## the reaction Ti(N(CH3)2)4* → Ti(CH3NCH2)(N(CH3)2)3* + H* on Si/Ti-terminated C54-TiSi2(131) (axes a < b < c)
RPBE//rev-vdW-DF2 results
remark: this method puts whole depositions too far uphill
reaction energy with each species adsorbed separately: -0.21 eV